Calculated properties

monoclinic scandium tantalate (space group P2/m), isolated sheet, layer number N = 1 by HSE06+D3(BJ) -> conduction band minimum below the vacuum level 3.9 eV
cubic Nb3Mo (space group Fm-3m) by r2SCAN meta-GGA -> a-axis length 6.511 Å
LaCoH6 (space group R-3m), Nd substituting for La, 1 in 4 by r2SCAN meta-GGA -> theoretical HOMO-LUMO energy gap ΔEHL 0.000 eV
hexagonal YAlSi (space group P-62m) by r2SCAN+SOC -> electronic density of states near the Fermi level (within about 0.2 eV) 0.297 states/eV per atom
monoclinic LaY2Ni9 (space group C2/m), Co at the Ni position (site 3 of 3), 1 in every 27 substituted by r2SCAN meta-GGA (remark: doubtful: the cells may be in different spin or electronic states, so their differences needn't come from the stated change) -> average of the 7 shortest interatomic distances from the doping site 2.467 Å, change in average atomic volume 0.384 %
orthorhombic Pd7SnP2 (space group Fmmm), (110)-oriented surface, 4.0 Å thick by HSE06 hybrid DFT -> E_vac − EF 4.6 eV
La3PdGa3Ge2 (space group P-62m), Bi substituting for Ge, 16.7% Bi by r2SCAN meta-GGA -> electronic density of states near the Fermi level (within about 0.4 eV) 0.448 states/eV per atom
monoclinic CsAuI4O12 (space group C2), N at the O position (site 3 of 6), N doping level: 2.78% by r2SCAN meta-GGA -> cell spin magnetic moment 1 μB, highest spin moment of any atom 0.720 μB
orthorhombic LaLuTa2N4O2 (space group Fmm2) by DFT (PBEsol) (remark: doubtful: the cell and its end members may not have kept one structure) -> mixing energy relative to LaTaN2O and LuTaN2O in the Fmmm structure 0.569 meV/atom
tetragonal Hf5ScMn2Ru4 (space group I4/mmm) by PBEsol+DMFT -> largest persistent d-electron local moment in the paramagnet 0.785 μB, largest instantaneous d-shell magnetic moment 1.991 μB, QP mass enhancement 1.529
CsCeCdSe3 (space group Cmcm), Ba substituting for Cs, 1 in 6 by DFT (PBEsol) -> substitutional energy -0.2 eV
CuGeO3, sheet by r2SCAN+rVV10 -> valence band maximum below the vacuum level 6.9 eV
hexagonal WSnS2Se2 (space group P-6m2), In at the Sn position, 1 in every 4 substituted by HSE06+D3(BJ) -> substitutional energy -0.3 eV
Co2NiCuAl4 (space group P4mm), Mn substituting for Ni, 1 in 4 by PET-OMat-S (machine-learned potential) -> substitutional energy 0.9 eV
Hf3C (space group P6322) by HSE12 -> theoretical electronic band gap 0.0 eV
ZrSnTe4 (space group Cmc21) by PET-MAD-S 1.6+D3(BJ) (machine-learned potential) -> atomic volume 32 Å³ per atom
orthorhombic Rh3Ni (space group Pmmm), (110)-oriented surface, 8.6 Å thick by HSEsol (remark: doubtful: it includes the strain energy of another functional's geometry) -> surface energy σ 2.4 J m-2
InGeI3 (space group Cmcm), Mn substituting for In, 1 in 6 by DFT (PBEsol) (remark: doubtful: the moment doesn't fit the electron count, so bands are partly filled on this k-mesh) -> cell spin magnetic moment 4.25 μB, highest spin moment of any atom 4.103 μB
trigonal CaInAlF6 (space group P312), Cu at the Ca position, 1 in every 6 substituted by r2SCAN meta-GGA -> substitutional energy 7.1 eV
rhombohedral BaSrMgPd (space group R3m), (11-20)-oriented surface, 6.9 Å thick by r2SCAN+SOC -> electronic density of states near the Fermi level (within about 0.2 eV) 0.718 states/eV per atom
tetragonal Sn5BiSb4 (space group I4/mmm) by DFT (PBEsol) -> lowest optical phonon frequency at Γ (imaginary shown as negative) 15.37 cm^-1
orthorhombic NbWTi2O8 (space group Pmmm), In at the Ti position (site 1 of 2), 1 in every 6 substituted by DFT-LDA -> electronic density of states near the Fermi level (within about 0.4 eV) 0.497 states/eV per atom
tetragonal BaAuZn2Ge (space group I4mm), Cd at the Au position, 1 in every 5 substituted by DFT (PBEsol) -> electronic density of states near the Fermi level (within about 0.4 eV) 0.385 states/eV per atom
tetragonal MgV2Rh3 (space group P4/mmm) by r2SCAN+rVV10 -> E_f -0.4 eV/atom
tetragonal MnCu4S5 (space group I-4), (100)-oriented surface, 8.1 Å thick by vdW-DF2 (remark: doubtful: it includes the strain energy of another functional's geometry) -> surface energy σ 0.9 J m-2
tetragonal La5GaAl2 (space group I4/mcm), In at the Al position, 1 in every 8 substituted by HSE06 hybrid DFT -> electronic density of states near the Fermi level (within about 0.4 eV) 0.805 states/eV per atom
wolframite-type indium vanadate (space group P2/c), Ag at the In position, 1 in every 4 substituted by DFT-LDA -> substitutional energy 5.0 eV
B19′ TiPd, (010)-oriented surface, 6.8 Å thick by MS-PBEl -> E_vac − EF 4.0 eV
tetragonal barium peroxide, Gd at the Ba position, 1 in every 8 substituted by r2SCAN meta-GGA (remark: doubtful: the cell isn't fully relaxed) -> theoretical largest eigenvalue gap in the neighborhood of the Fermi level 1.693 eV, theoretical HOMO-LUMO energy gap ΔEHL 1.693 eV
tetragonal Np2Ni2In (space group P4/mbm), (100)-oriented surface, 7.0 Å thick by DFT (PBEsol) (remark: not the ground state) -> total magnetic moment per atom 1.5 μB/atom
trigonal Mo3MnGa2C2 (space group P3m1) by BEEF-vdW -> electronic density of states near the Fermi level (within about 0.4 eV) 0.551 states/eV per atom, DOS spin polarization near EF -16.14 %, highest spin moment of any atom 2.139 μB
Ca2CoNiO2 (space group I-42m) by BLYP -> theoretical electronic band gap 0.0 eV